[r2SCAN+rVV10] AgMgSe₂Tl (space group Cmme): volume per atom = 26.3 Å³/atom
[r2SCAN+rVV10] Bi₂CsRbSn₂ (space group P3m1): volume per atom = 41.4 Å³/atom